| Formula | Case | Method | Result |
|---|---|---|---|
| first intermediate in the aqueous cleavage of the Ge-O bond of Ge(OH)F2-OGe(OH)3 (a cluster model of GeO2) by water | 3 further explicit waters, in pure water, associative path; at this point: adduct | ωB97M-V/SMD//B3LYP-D4 | Wiberg bond index of the Ge–O bond to the leaving group 0.74; IAO partial charge of the central Ge 1.84 e; net atomic charge of the leaving O from IAO population analysis -0.94 e |
| first intermediate in the aqueous cleavage of the Ge-O bond of GeCl2(OH)-OGeH3 (a cluster model of GeO2) by HF with H3O⁺ | 3 further explicit waters, etchant at 1 mol/L, its parts already together, associative path; at this point: adduct | ωB97M-V/SMD//B3LYP-D4 | Wiberg bond index of the Ge–O bond to the leaving group 0.72; IAO partial charge of the central Ge 1.49 e; net atomic charge of the leaving O from IAO population analysis -0.88 e; new-bond Ge–F Wiberg index 0.47 |
| first transition state for Ge-O bond cleavage by Cl⁻ in the GeO$_{2}$ cluster model Ge(OH)$_{3}$-OGe(OH)$_{3}$ in water | 3 further explicit waters, etchant at 1 mol/L, associative path; at this point: Ge-Cl forms | ωB97M-V/SMD//B3LYP-D4 | Wiberg bond index of the Ge–O bond to the leaving group 0.71; IAO partial charge of the central Ge 1.71 e; net atomic charge of the leaving O from IAO population analysis -0.95 e; Wiberg index of the developing Ge···Cl bond 0.22 |
| second transition state in the aqueous cleavage of the Ge-O bond of Ge(OH)3-OSiH3 (a cluster model of SiGe's oxide) by H2PO4⁻ | 3 further explicit waters, etchant at 1 mol/L, associative path; at this point: Ge-O breaks and H transfer | ωB97M-V/SMD//B3LYP-D4 | Wiberg bond index of the Ge–O bond to the leaving group 0.36; IAO partial charge of the central Ge 1.73 e; net atomic charge of the leaving O from IAO population analysis -0.90 e |
| second transition state for hydrolysis of the Ge–O bond in the GeO$_{2}$ cluster model GeCl$_{3}$-OGeH$_{3}$ in water | 3 further explicit waters, in pure water, associative path; at this point: H transfer | ωB97M-V/SMD//B3LYP-D4 | Wiberg bond index of the Ge–O bond to the leaving group 0.75; IAO partial charge of the central Ge 1.27 e; net atomic charge of the leaving O from IAO population analysis -0.91 e |
| intermediate in the aqueous cleavage of the Ge-O bond of Ge(OH)3-OGe(OH)3 (a cluster model of GeO2) by water (helped by NH3) | 3 further explicit waters, etchant at 1 mol/L, associative path; at this point: adduct | ωB97M-V/SMD//B3LYP-D4 | Wiberg bond index of the Ge–O bond to the leaving group 0.53; IAO partial charge of the central Ge 1.71 e; net atomic charge of the leaving O from IAO population analysis -0.95 e |
| the second transition state in the aqueous cleavage of the Ge-O bond of Ge(OH)3-OSiH3 (a cluster model of SiGe's oxide) by two HF | 3 further explicit waters, etchant at 1 mol/L, its parts already together, associative path; at this point: 2 H transfers | ωB97M-V/SMD//B3LYP-D4 | Wiberg bond index of the Ge–O bond to the leaving group 0.66; IAO partial charge of the central Ge 1.77 e; net atomic charge of the leaving O from IAO population analysis -0.97 e |
| second transition state in the aqueous cleavage of the Ge-O bond of Ge(OH)F2-OGe(OH)3 (a cluster model of GeO2) by H2O2 (keeping its O-O bond) | 3 further explicit waters, etchant at 1 mol/L, associative path; at this point: Ge-O forms | ωB97M-V/SMD//B3LYP-D4 | Wiberg bond index of the Ge–O bond to the leaving group 0.70; IAO partial charge of the central Ge 1.81 e; net atomic charge of the leaving O from IAO population analysis -0.93 e; Wiberg index of the developing Ge···O bond 0.11 |
| second transition state in the aqueous cleavage of the Ge-O bond of Ge(OH)3-OGe(OH)3 (a cluster model of GeO2) by acid hydrolysis with H3O⁺ | 3 further explicit waters, etchant at 1 mol/L, associative path; at this point: H transfer | ωB97M-V/SMD//B3LYP-D4 | Wiberg bond index of the Ge–O bond to the leaving group 0.51; IAO partial charge of the central Ge 1.75 e; net atomic charge of the leaving O from IAO population analysis -0.83 e |
| fourth transition state in the aqueous cleavage of the Ge-O bond of Ge(OH)3-OGeH3 (a cluster model of GeO2) by H2O2 (keeping its O-O bond) | 3 further explicit waters, etchant at 1 mol/L, associative path; at this point: Ge-O breaks | ωB97M-V/SMD//B3LYP-D4 | Wiberg bond index of the Ge–O bond to the leaving group 0.17; IAO partial charge of the central Ge 1.74 e; net atomic charge of the leaving O from IAO population analysis -0.81 e |
| first intermediate in the aqueous cleavage of the Ge-O bond of Ge(OH)3-OSiH3 (a cluster model of SiGe's oxide) by two HF | 3 further explicit waters, etchant at 1 mol/L, its parts already together, associative path; at this point: adduct | ωB97M-V/SMD//B3LYP-D4 | Wiberg bond index of the Ge–O bond to the leaving group 0.71; IAO partial charge of the central Ge 1.78 e; net atomic charge of the leaving O from IAO population analysis -0.98 e; new-bond Ge–F Wiberg index 0.49 |
| third transition state in the aqueous cleavage of the Ge-O bond of Ge(OH)3-OSi(OH)3 (a cluster model of SiGe's oxide) by H2O2 (keeping its O-O bond) | 3 further explicit waters, etchant at 1 mol/L, associative path; at this point: Ge-O breaks | ωB97M-V/SMD//B3LYP-D4 | Wiberg bond index of the Ge–O bond to the leaving group 0.21; IAO partial charge of the central Ge 1.75 e; net atomic charge of the leaving O from IAO population analysis -0.87 e |
| third transition state in the aqueous cleavage of the Ge-O bond of GeF3-OSiH3 (a cluster model of SiGe's oxide) by H3PO4 | 3 further explicit waters, etchant at 1 mol/L, associative path; at this point: H transfer | ωB97M-V/SMD//B3LYP-D4 | Wiberg bond index of the Ge–O bond to the leaving group 0.48; IAO partial charge of the central Ge 1.83 e; net atomic charge of the leaving O from IAO population analysis -0.88 e |
| third intermediate in the aqueous cleavage of the Ge-O bond of GeCl2(OH)-OGeH3 (a cluster model of GeO2) by F⁻ | 3 further explicit waters, etchant at 1 mol/L, associative path; at this point: adduct | ωB97M-V/SMD//B3LYP-D4 | Wiberg bond index of the Ge–O bond to the leaving group 0.39; IAO partial charge of the central Ge 1.49 e; net atomic charge of the leaving O from IAO population analysis -0.78 e; new-bond Ge–F Wiberg index 0.50 |
| fourth transition state in the aqueous cleavage of the Ge-O bond of GeF3-OSiH3 (a cluster model of SiGe's oxide) by HCl | 3 further explicit waters, etchant at 1 mol/L, its parts already together, associative path; at this point: H transfer | ωB97M-V/SMD//B3LYP-D4 | Wiberg bond index of the Ge–O bond to the leaving group 0.34; IAO partial charge of the central Ge 1.68 e; net atomic charge of the leaving O from IAO population analysis -0.79 e |
| first transition state in the aqueous cleavage of the Ge-O bond of Ge(OH)3-OSiH3 (a cluster model of SiGe's oxide) by NH3 | 3 further explicit waters, etchant at 1 mol/L, associative path; at this point: Ge-N forms | ωB97M-V/SMD//B3LYP-D4 | Wiberg bond index of the Ge–O bond to the leaving group 0.65; IAO partial charge of the central Ge 1.75 e; net atomic charge of the leaving O from IAO population analysis -0.97 e; Wiberg index of the developing Ge···N bond 0.11 |
| intermediate in the aqueous cleavage of the Ge-O bond of Ge(OH)3-OSi(OH)3 (a cluster model of SiGe's oxide) by F⁻ | 3 further explicit waters, etchant at 1 mol/L, associative path; at this point: adduct | ωB97M-V/SMD//B3LYP-D4 | Wiberg bond index of the Ge–O bond to the leaving group 0.59; IAO partial charge of the central Ge 1.76 e; net atomic charge of the leaving O from IAO population analysis -1.02 e; new-bond Ge–F Wiberg index 0.46 |
| first transition state in the aqueous cleavage of the Ge-O bond of Ge(OH)3-OSiH3 (a cluster model of SiGe's oxide) by H2O2 (keeping its O-O bond) | 3 further explicit waters, etchant at 1 mol/L, associative path; at this point: Ge-O forms and H transfer | ωB97M-V/SMD//B3LYP-D4 | Wiberg bond index of the Ge–O bond to the leaving group 0.64; IAO partial charge of the central Ge 1.73 e; net atomic charge of the leaving O from IAO population analysis -0.96 e; Wiberg index of the developing Ge···O bond 0.38 |
| the first transition state in the aqueous cleavage of the Ge-O bond of Ge(OH)3-OH by HCl | 3 further explicit waters, etchant at 1 mol/L, its parts already together, associative path; at this point: Ge-Cl forms | ωB97M-V/SMD//B3LYP-D4 | Wiberg bond index of the Ge–O bond to the leaving group 0.78; IAO partial charge of the central Ge 1.70 e; net atomic charge of the leaving O from IAO population analysis -0.86 e; Wiberg index of the developing Ge···Cl bond 0.27 |
| second transition state in the aqueous cleavage of the Ge-O bond of Ge(OH)3-OH by HF2⁻ | 3 further explicit waters, etchant at 1 mol/L, associative path; at this point: 2 H transfers | ωB97M-V/SMD//B3LYP-D4 | Wiberg bond index of the Ge–O bond to the leaving group 0.53; IAO partial charge of the central Ge 1.76 e; net atomic charge of the leaving O from IAO population analysis -0.80 e |
| second transition state (TS2) on the pathway in which HF$_{2}$⁻ attacks GeCl(OH)$_{2}$-OGeH$_{3}$ (a cluster representing GeO$_{2}$) in water and breaks its Ge–O bond | 3 further explicit waters, etchant at 1 mol/L, associative path; at this point: H transfer | ωB97M-V/SMD//B3LYP-D4 | Wiberg bond index of the Ge–O bond to the leaving group 0.51; IAO partial charge of the central Ge 1.64 e; net atomic charge of the leaving O from IAO population analysis -0.84 e |
| the first intermediate in the aqueous cleavage of the Ge-O bond of GeCl(OH)2-OGeH3 (a cluster model of GeO2) by HCl | 3 further explicit waters, etchant at 1 mol/L, its parts already together, associative path; at this point: adduct | ωB97M-V/SMD//B3LYP-D4 | Wiberg bond index of the Ge–O bond to the leaving group 0.70; IAO partial charge of the central Ge 1.49 e; net atomic charge of the leaving O from IAO population analysis -0.89 e |
| first transition state in the aqueous cleavage of the Ge-O bond of Ge(OH)3-OSi(OH)3 (a cluster model of SiGe's oxide) by HCl | 3 further explicit waters, etchant at 1 mol/L, its parts already together, associative path; at this point: Ge-Cl forms | ωB97M-V/SMD//B3LYP-D4 | Wiberg bond index of the Ge–O bond to the leaving group 0.70; IAO partial charge of the central Ge 1.70 e; net atomic charge of the leaving O from IAO population analysis -0.98 e; Wiberg index of the developing Ge···Cl bond 0.30 |
| reaction intermediate for Ge–O bond cleavage by F⁻ in Ge(OH)$_{3}$-OGe(OH)$_{3}$ (GeO$_{2}$ cluster model) in aqueous solution | 3 further explicit waters, etchant at 1 mol/L, associative path; at this point: adduct | ωB97M-V/SMD//B3LYP-D4 | Wiberg bond index of the Ge–O bond to the leaving group 0.57; IAO partial charge of the central Ge 1.76 e; net atomic charge of the leaving O from IAO population analysis -0.94 e; new-bond Ge–F Wiberg index 0.46 |
| fourth transition state in the aqueous cleavage of the Ge-O bond of Ge(OH)2F-OSiH3 (a cluster model of SiGe's oxide) by water | 3 further explicit waters, in pure water, associative path; at this point: Ge-O breaks | ωB97M-V/SMD//B3LYP-D4 | Wiberg bond index of the Ge–O bond to the leaving group 0.11; IAO partial charge of the central Ge 1.81 e; net atomic charge of the leaving O from IAO population analysis -0.90 e |
| the third transition state in the aqueous cleavage of the Ge-O bond of Ge(OH)3-OH by H2O2 (keeping its O-O bond) | 3 further explicit waters, etchant at 1 mol/L, associative path; at this point: Ge-O breaks | ωB97M-V/SMD//B3LYP-D4 | Wiberg bond index of the Ge–O bond to the leaving group 0.09; IAO partial charge of the central Ge 1.76 e; net atomic charge of the leaving O from IAO population analysis -0.78 e |
| intermediate in the aqueous cleavage of the Ge-O bond of Ge(OH)3-OSiH3 (a cluster model of SiGe's oxide) by F⁻ | 3 further explicit waters, etchant at 1 mol/L, associative path; at this point: adduct | ωB97M-V/SMD//B3LYP-D4 | Wiberg bond index of the Ge–O bond to the leaving group 0.57; IAO partial charge of the central Ge 1.76 e; net atomic charge of the leaving O from IAO population analysis -0.99 e; new-bond Ge–F Wiberg index 0.46 |
| first intermediate in the aqueous cleavage of the Ge-O bond of GeCl(OH)2-OGeH3 (a cluster model of GeO2) by acid hydrolysis with H3O⁺ | 3 further explicit waters, etchant at 1 mol/L, associative path; at this point: adduct | ωB97M-V/SMD//B3LYP-D4 | Wiberg bond index of the Ge–O bond to the leaving group 0.58; IAO partial charge of the central Ge 1.62 e; net atomic charge of the leaving O from IAO population analysis -0.78 e |
| third transition state in the aqueous cleavage of the Ge-O bond of Ge(OH)3-OSiH3 (a cluster model of SiGe's oxide) by water | 3 further explicit waters, in pure water, associative path; at this point: H transfer | ωB97M-V/SMD//B3LYP-D4 | Wiberg bond index of the Ge–O bond to the leaving group 0.42; IAO partial charge of the central Ge 1.73 e; net atomic charge of the leaving O from IAO population analysis -0.89 e |
| the first intermediate in the aqueous cleavage of the Ge-O bond of Ge(OH)3-OGeH3 (a cluster model of GeO2) by H2O2 (keeping its O-O bond) | 3 further explicit waters, etchant at 1 mol/L, associative path; at this point: adduct | ωB97M-V/SMD//B3LYP-D4 | Wiberg bond index of the Ge–O bond to the leaving group 0.73; IAO partial charge of the central Ge 1.74 e; net atomic charge of the leaving O from IAO population analysis -0.92 e |
| second transition state in the aqueous cleavage of the Ge-O bond of GeF3-OSiH3 (a cluster model of SiGe's oxide) by H2O2 (keeping its O-O bond) | 3 further explicit waters, etchant at 1 mol/L, associative path; at this point: Ge-O forms | ωB97M-V/SMD//B3LYP-D4 | Wiberg bond index of the Ge–O bond to the leaving group 0.68; IAO partial charge of the central Ge 1.85 e; net atomic charge of the leaving O from IAO population analysis -0.97 e; Wiberg index of the developing Ge···O bond 0.05 |
| first intermediate on the reaction path for Ge–O cleavage by HF$_{2}$⁻(aq) in GeO$_{2}$ modeled as the GeF$_{3}$-OGe(OH)$_{3}$ cluster | 3 further explicit waters, etchant at 1 mol/L, associative path; at this point: adduct | ωB97M-V/SMD//B3LYP-D4 | Wiberg bond index of the Ge–O bond to the leaving group 0.75; IAO partial charge of the central Ge 1.91 e; net atomic charge of the leaving O from IAO population analysis -0.94 e |